Simulation summary

crystal  symmetry  theory  remark  result
Mg4Rh3Pd intermetallic  I4/mmm  r²SCAN  -  quadrupole coupling size (Pd) 10.8 MHz; highest NQR line (Pd) 3.23 MHz
Tm3Ir3Ga8 intermetallic  Immm  r²SCAN  metallic, and in good metals electrons carry most of the heat  bulk over shear modulus 1.95; longitudinal sound speed 4.16 km/s; transverse sound speed 2.29 km/s; mean sound speed 2.56 km/s; Debye temperature 293 K; minimum lattice thermal conductivity 0.72 W/(m K)
NbV2Si6  C222  r²SCAN  -  interband ε2 (3 eV) 18; interband ε2 (5 eV) 24
Hf8C3N2  C2/m  r²SCAN  -  elastic constant (C44) 70.7 GPa; elastic constant (C55) 81.1 GPa; elastic constant (C66) 139 GPa; elastic constant (C15) 21.0 GPa; elastic constant (C25) -11.5 GPa; elastic constant (C35) 2.3 GPa
indium iridium selenide (InIrSe3)  P3  r²SCAN  -  mean Bader basin volume (In) 17.5 Å³; mean Bader basin volume (Ir) 17.8 Å³; mean Bader basin volume (Se) 28.0 Å³
gold aluminum germanide (Au6AlGe2)  C2/m  r²SCAN  -  mean Bader basin volume (Au) 20.8 Å³; mean Bader basin volume (Al) 7.2 Å³; mean Bader basin volume (Ge) 15.9 Å³
LaTe2O5Br  I4/mmm  HSE06  -  calculated band gap 3.47 eV
strontium gold indium antimonide (SrAu6InSb2)  Cmcm  r²SCAN  -  mean Bader charge (Sr) 1.49 e; mean Bader charge (Au) -0.47 e; mean Bader charge (In) 0.81 e; mean Bader charge (Sb) 0.26 e
potassium mercury indium fluoride (KHg2InF8)  P-1  r²SCAN  -  mean electron effective mass 0.55 m_e
strontium lanthanum silver sulfide (SrLaAgS3)  Pnma  r²SCAN  -  electron mass (along b) 0.80 m_e; electron mass (along a) 1.8 m_e; electron mass (along c) 2.5 m_e
Cs3In5Ga4 intermetallic  I-4m2  r²SCAN  -  calculated band gap 0.31 eV
strontium zirconium oxide (SrZrO3)  Imma  r2SCAN shifted to the HSE06 gap  -  refractive index at 589 nm (along a) 2.01; refractive index at 589 nm (along b) 2.02; refractive index at 589 nm (along c) 2.03